Simulation summary

Formula  System  Method  Remark  Arrhenius activation energy of the reaction from the adsorbed state (250 °C) [eV]  Log10 of the rate constant of the reaction from the adsorbed state in s⁻¹ (250 °C)  Log10 of the reverse rate constant in s⁻¹ (250 °C)  Log10 of the forward rate per site in s⁻¹, ignoring the reverse reaction (250 °C)
bare noncrystalline HfO2  reaction [C6H7N]* + HfCl4 → [C6H7N]·HfCl4* at a full inhibitor layer of aniline (bound by aniline → C6H6N* + H*; 1.7 per nm²), 1.19 nm² cell, gas at 10 Pa  transition-state theory on HSE06-D3(BJ)//r2SCAN+rVV10  not checked against measurements; an unconfirmed saddle; one patch of a glass that a learned potential made; with estimated vibrations  1.52  -1.6  6.2  -1.6